| formula | case | theory | remark | highest Γ-point phonon frequency [1/cm] |
|---|---|---|---|---|
| L21 TiCu₂Al | +1.5% uniaxial strain along [110] | DFT (PBEsol) | without LO-TO splitting | 300 |